DFT results

When the gas-phase ion-pair formation e⁻ + TaCl4(NHMe) → TaCl3(NHMe)⁺ + Cl⁻ + e⁻ is calculated with ωB97M-V//ωB97X-D3(BJ) (remark: not checked against measurements), the minimum energy thermochemically required for the reaction at 0 K is 6.82 eV.
We ran CCSD(T)//ωB97X-D3(BJ) on the gas-phase ion-pair formation e⁻ + TeCl(OiPr) → TeCl⁻ + OiPr⁺ (rearranged) + e⁻ (remark: not checked against measurements) and found that its minimum energy thermochemically required for the reaction at 0 K is 5.75 eV.
We ran B2GP-PLYP-D3(BJ)//ωB97X-D3(BJ) on the gas-phase dissociative electron attachment e⁻ + SnH2(OH)2 → SnH2(OH)⁻ + OH (remark: not checked against measurements) and found that its minimum energy thermochemically required for the reaction at 0 K is 1.90 eV.
When the gas-phase dissociative ionization e⁻ + NiF(acac) → NiF⁺ + acac + 2 e⁻ (acac: acetylacetonato) is calculated with r²SCAN-D4//ωB97X-D3(BJ) (remark: not checked against measurements), the minimum energy thermochemically required for the reaction at 0 K is 13.69 eV.
When the gas-phase reaction e + MoBr(CO)₄ → CO⁺ + MoBr(CO)₃ + 2e is calculated with B2GP-PLYP-D3(BJ)//ωB97X-D3(BJ) (remark: not checked against measurements), the minimum energy thermochemically required for the reaction at 0 K is 15.15 eV.
When the gas-phase ion-pair formation e⁻ + SiMe2(iBu) → SiMe(iBu)⁺ + CH3⁻ + e⁻ is calculated with B2GP-PLYP-D3(BJ)//ωB97X-D3(BJ) (remark: not checked against measurements), the minimum energy thermochemically required for the reaction at 0 K is 10.05 eV.
We ran B2GP-PLYP-D3(BJ)//ωB97X-D3(BJ) on the gas-phase ion-pair formation e⁻ + Zn(OH)(dmap) → Zn(OH)⁻ + dmap⁺ (rearranged) + e⁻ (dmap: 1-dimethylamino-2-propoxo) (remark: not checked against measurements) and found that its minimum energy thermochemically required for the reaction at 0 K is 7.52 eV.
When the electron-induced loss of a singly charged chlorine cation from gas-phase RhCl(CO)₂ leaving neutral Rh(CO)₂ and 2 free electrons is calculated with CCSD(T)//ωB97X-D3(BJ) (remark: not checked against measurements), the minimum energy thermochemically required for the reaction at 0 K is 16.64 eV.
We ran r²SCAN-D4//ωB97X-D3(BJ) on the gas-phase ion-pair formation e⁻ + HfCpBr → HfBr⁺ + Cp⁻ + e⁻ (remark: not checked against measurements; a ground state's spin is unsure) and found that its minimum energy thermochemically required for the reaction at 0 K is 9.83 eV.
We ran ωB97M-V//ωB97X-D3(BJ) on the electron-induced heterolytic cleavage SiOBr₂ → SiOBr⁺ + Br⁻ in the gas phase (remark: not checked against measurements) and found that its minimum energy thermochemically required for the reaction at 0 K is 9.30 eV.
We ran r²SCAN-D4//ωB97X-D3(BJ) on the electron-induced loss of a singly charged fluorine cation from gas-phase TiF₂Cl leaving neutral TiFCl and 2 free electrons (remark: not checked against measurements) and found that its minimum energy thermochemically required for the reaction at 0 K is 23.91 eV.
When the gas-phase dissociative electron attachment e⁻ + AlCl(NHMe) → AlCl⁻ + NHMe is calculated with CCSD(T)//ωB97X-D3(BJ) (remark: not checked against measurements), the minimum energy thermochemically required for the reaction at 0 K is 2.04 eV.
We ran r²SCAN-D4//ωB97X-D3(BJ) on the gas-phase dissociative ionization e⁻ + IrCp(C2Me2)(CO) → Ir(C2Me2)(CO) + Cp⁺ + 2 e⁻ (C2Me2: 2-butyne) (remark: not checked against measurements) and found that its minimum energy thermochemically required for the reaction at 0 K is 11.74 eV.
When dissociative electron attachment to gas-phase SnHCl₂ yielding H⁻ and SnCl₂ is calculated with r²SCAN-D4//ωB97X-D3(BJ) (remark: not checked against measurements), the minimum energy thermochemically required for the reaction at 0 K is 0.45 eV.
When e + BF₂Br → F + BFBr+ + 2e (dissociative ionization, gas phase) is calculated with ωB97M-V//ωB97X-D3(BJ) (remark: not checked against measurements), the minimum energy thermochemically required for the reaction at 0 K is 14.81 eV.
When the electron-induced loss of a singly charged iodine cation from gas-phase CI₄ leaving neutral CI₃ and 2 free electrons is calculated with B2GP-PLYP-D3(BJ)//ωB97X-D3(BJ) (remark: this method's mean absolute error is over its lab check's limit), the minimum energy thermochemically required for the reaction at 0 K is 11.93 eV.
We ran PBE0-D3(BJ)//ωB97X-D3(BJ) on e + MoF₄ → F + MoF₃+ + 2e (dissociative ionization, gas phase) (remark: not checked against measurements) and found that its minimum energy thermochemically required for the reaction at 0 K is 13.97 eV.
We ran B2GP-PLYP-D3(BJ)//ωB97X-D3(BJ) on the gas-phase electron-impact dissociative ionization FNO₂ + e⁻ → FNO⁺ (weakly bound complex) + O + 2e⁻ (remark: not checked against measurements) and found that its minimum energy thermochemically required for the reaction at 0 K is 14.55 eV.
When the gas-phase ion-pair formation e⁻ + GeMe2(SiH3) → GeMe(SiH3)⁺ + CH3⁻ + e⁻ is calculated with ωB97M-V//ωB97X-D3(BJ) (remark: not checked against measurements), the minimum energy thermochemically required for the reaction at 0 K is 9.82 eV.
When the electron-induced heterolytic cleavage CHClI₂ → CHClI⁺ + I⁻ in the gas phase is calculated with PBE0-D3(BJ)//ωB97X-D3(BJ) (remark: not checked against measurements), the minimum energy thermochemically required for the reaction at 0 K is 6.91 eV.
We ran r²SCAN-D4//ωB97X-D3(BJ) on the gas-phase dissociative electron attachment e⁻ + SiMe2(NiPr2) → SiMe2⁻ + NiPr2 (remark: not checked against measurements) and found that its minimum energy thermochemically required for the reaction at 0 K is 2.18 eV.
When the gas-phase dissociative ionization e⁻ + RuCpCl → RuCp⁺ + Cl + 2 e⁻ is calculated with r²SCAN-D4//ωB97X-D3(BJ) (remark: not checked against measurements), the minimum energy thermochemically required for the reaction at 0 K is 10.82 eV.
We ran r²SCAN-D4//ωB97X-D3(BJ) on the gas-phase dissociative ionization e⁻ + BEt3 → BEt2 + C2H5⁺ + 2 e⁻ (remark: not checked against measurements) and found that its minimum energy thermochemically required for the reaction at 0 K is 12.17 eV.
When the gas-phase dissociative electron attachment e⁻ + SiOBr2 → SiBr2⁻ + O is calculated with r²SCAN-D4//ωB97X-D3(BJ) (remark: not checked against measurements), the minimum energy thermochemically required for the reaction at 0 K is 4.01 eV.